DFT results

With rev-vdW-DF2, we obtain for SiHOC(CH3)(CHC(CH3)(O)) adsorbed on Co/Si-terminated CoSi2(110) a d_max(C-O) within the adsorbate of 1.50 Å, an O-Si bond length of the adsorbed species of 1.76 Å and a Si-H bond length of the adsorbed species of 1.50 Å.